DFT results

Q: What does r2SCAN+rVV10 give for C14H12N2O2 (P21/c)?
A: The atomic volume is 9 Å³/atom.

Task: estimate the r2SCAN+rVV10 result for CsInCl2F2 (P4/mmm).
Answer: splitting of the top two valence bands 0.00 eV

Q: What does r²SCAN give for YPdAl3 (P21/m)?
A: The E_f is -0.7 eV/atom.

Q: What does HSE06 give for Ag2Sn2Te3 (P21/c)?
A: The calculated energy gap including spin-orbit interaction is 0.00 eV.

Task: estimate the r²SCAN result for CaIn2Ga4 (Cmcm).
Answer: E_f -0.3 eV/atom

Q: What does r²SCAN give for Ho7Au2Te2 (C2/m)?
A: The free-carrier plasma frequency is 2.17 eV, the root-mean-square Fermi velocity is 2.97 ×10⁵ m/s, the ρλ is 33.8 ×10⁻¹⁶ Ω m², the ħω_p,min is 0.81 eV, the ħω_p (max) is 3.47 eV and the ρλ product along the best axis is 14.2 ×10⁻¹⁶ Ω m².

Q: What does r²SCAN give for Hf6WSb2 (P-62m)?
A: The calculated energy gap is 0.0 eV.

Task: estimate the HSE06 result for Na3ThF7 (Cm).
Answer: calculated direct gap E_g^dir 8.13 eV, calculated energy gap including spin-orbit interaction 7.75 eV and calculated minimum direct band gap with spin-orbit coupling 7.90 eV